Computed values

Al6As5Sb [Pmm2], neutral As-on-Sb antisite, 48-atom cell
functional: N12
calculated maximum gap around the Fermi energy: 1.113 eV
calculated E_LUMO − E_HOMO: 1.113 eV

Ta2Mo [I4/mmm]
functional: SevenNet-l3i5 (machine-learned potential)
volume: 17 Å³/atom

Ca4Mg (110) [I4/m], 13.6 Å thick film
functional: r2SCAN meta-GGA
vacuum work function: 2.9 eV

Sr4BiBr5 [C2/m]
functional: PET-OMat-S (machine-learned potential)
volume: 41 Å³/atom

BaPb2F5I (100) [P4/nmm], 9.0 Å thick film
functional: HISS
calculated band gap: 4.1 eV

ilmenite CdSnO3 [R-3]
functional: HSE06 hybrid DFT
calculated maximum gap around the Fermi energy: 2.795 eV
calculated E_LUMO − E_HOMO: 2.795 eV
measured: band gap 3.07 eV (ilmenite)

scheelite LuVO4, Ti atom occupying a vanadium lattice site (Ti_V), sublattice concentration 1/4
functional: r2SCAN+D3(BJ)-ATM
total spin moment m_s of the cell: 1 Bohr magnetons
largest atomic spin magnetic moment: 0.159 Bohr magnetons

CoCr2Te4, (001)-cut slab, thickness ≈ 12 Å, indices referred to the ordered cell, Se substituted for the outermost Te
functional: HSE06 hybrid DFT
density of states within about 0.2 eV of the Fermi energy: 0.244 states/eV per atom
DOS spin polarization near E_F: 79.90 %
largest atomic spin magnetic moment: 3.394 Bohr magnetons

La3SO3 [R-3]
functional: DFT (PBEsol)
volume: 20 Å³/atom

AuAlS2 [P2/c], (110) surface, 12.6 Å film
functional: r2SCAN+D4
conduction band minimum below the vacuum level: 4.9 eV

Y2Nb2C3 [P-1], neutral native Nb interstitial (Nb_i), supercell of 35 atoms
functional: vdW-DF3-opt1
density of states within about 0.4 eV of the Fermi energy: 0.482 states/eV per atom

Pb4SnS5 [C2/m], neutral missing S atom (v_S) (site 3 of 3), 30-atom simulation cell, with respect to the elemental phases
functional: HSE06 hybrid DFT
remark: doubtful: it includes the strain energy of another functional's geometry
E_f: 2.2 eV

SrAuSi [P-6m2], Pb atom occupying a Si lattice site (Pb_Si), sublattice concentration 1/8
functional: DFT (PBEsol)
substitutional energy: 0.4 eV

GeAsSe [C2/m]
functional: HISS
calculated smallest direct gap: 1.632 eV

LiGaSeS [I212121]
functional: mBJ
electron effective mass: 0.43 mₑ

Nb2Al3 [C2/m], (100) surface, 3.5 Å film
functional: MS1
vacuum work function: 3.8 eV

Mg2CdZn2Te5 (100) [I-4m2], 8.9 Å thick film
functional: DFT (PBEsol)
surface energy: 0.3 J/m^2

CaMgSc2Zn4 [R-3m], (10-10) surface, 6.8 Å film
functional: r2SCAN meta-GGA
vacuum work function: 3.4 eV

Sr2NbO4 [I4/mmm]
functional: BEEF-vdW
density of states within about 0.4 eV of the Fermi energy: 0.368 states/eV per atom

In6Ga2As5Sb3 [Pm], Si atom occupying an As lattice site (Si_As) (site 3 of 5), sublattice concentration 1/10
functional: r2SCAN meta-GGA
substitutional energy: 1.4 eV

K2NiTe2 [C2/m]
functional: HSE12
calculated band gap: 1.6 eV

NbMoO5 [P4/nmm]
functional: PBEsol+DMFT
maximum long-time d-shell magnetic moment in the paramagnetic phase: 0.367 Bohr magnetons
maximum instantaneous local moment of a d shell: 1.591 Bohr magnetons
quasiparticle mass enhancement: 1.322

ordered In0.8Al0.2As [I-4]
functional: MACE-MPA-0+D3(BJ) (machine-learned potential)
heat of formation: -0.2 eV per atom

LaLu3Al4O12 [Im-3m]
functional: HSE06 hybrid DFT
volume: 10 Å³/atom